DFT results

r2SCAN+rVV10 gives an adsorbed Cu monomer on S-modified Ru(0001) (¼ ML S) (remark: the added element's arrangement is assumed) a closest Ru separation at the energetically most favourable adsorption site of 2.50 Å, a vertical distance above the outermost atom of the clean surface, at the minimum-energy site of 0.34 Å, a net Bader charge at the lowest-energy adsorption site of 0.27 e and an adatom spin moment magnitude (Hirshfeld) at the preferred adsorption site of 0.00 μB.